Calculations on orthorhombic PtNiSi2(010) surface [Pmc21] (5.9 Å thin film) with PBE yield a vacuum work function of 4.74 eV.
With PBE, we obtain for Cl substituting for S (6-fold site) in CsSbS2 [P21/c] (12.5% Cl) a unit-cell parameter a of 8.181 Å, a b of 9.861 Å, a unit-cell parameter c of 7.400 Å, an avg. dopant–NN distance (2 neighbors) of 3.195 Å and a change in average atomic volume of 3.319 %.
Calculations on monoclinic B4N3P(010) surface [Cm] (6.8 Å thin film) with PBE yield a surface energy σ of 0.97 J m-2.
Calculations on a neutral Ta-on-Hf antisite in HfTaC2 [R-3m] (28-atom cell) with LDA yield a mean radial displacement of the defect's first coordination shell (positive outward) of -0.029 Å and a greatest distance moved by any host atom of 0.030 Å.
Calculations on neutral antisite Se on the S sublattice (site 1 of 3) in trigonal NbWS3Se [P3m1] (simulation box of 24 atoms) with PBE+D3(BJ) yield a mean radial displacement of the defect's first coordination shell (positive outward) of 0.027 Å and a greatest distance moved by any host atom of 0.027 Å.
With PBE, we obtain for Hf on the Ta site in rhombohedral VTaC2 [R-3m] (14.3% Hf-doped) an average DOS within approximately ±0.4 eV of the Fermi level of 0.435 states/eV per atom.
With HSE06, we obtain for a (001) film of Sr2CuO4 (thickness t ≈ 12 Å (ordered-cell indices)) a calculated Eg of 0.00 eV.
With LDA, we obtain for a sheet of monoclinic PbSnS2 [P21/m] (1-layer slab) (remark: doubtful) an electron effective mass m* of 0.21 m_e.